Simulation summary

Calculations on a surface Zr atom (bonded to 6 O, and to S of the adsorbate; 1.2 Å below the adsorbate-free surface's top heavy atom) beside reacted HexSH (split into C6H13S (on Zr) and H (on O)) on hydroxylated (-111) surface of monoclinic ZrO2 with 4.5 bridging OH groups per nm² (0.75 nm⁻² coverage) with HSE06 ΔSCF on r2SCAN+rVV10 geometries (remark: its lab check passed, but had no case like this; its calibration, in a metal, may not carry over; other products may be lower; less sure for a transition metal in a compound) yield a Zr 3d5/2 BE (vs. E_vac of the adsorbate-free surface, one-point calibration to experiment) of 186.06 eV.